compound	space group	system	functional	remark	result
SnGe2SeTe2	Cm, monoclinic	neutral germanium antisite on the tin site (GeSn), 24-atom cell, from the pure elements	PBEsol	-	formation energy E_f 0.40 eV
Si2CGe	Cm, monoclinic	(010) facet, 8.6 Å film	PBE	doubtful: it includes the strain energy of another functional's geometry	surface energy σ 0.63 J/m^2